Calculated properties

PBEsol predicts that the (101) surface of Mg5IrPd4 [P4/mmm] (9.3 Å film) has a density of states within about 0.2 eV of the Fermi level of 0.420 states/eV per atom.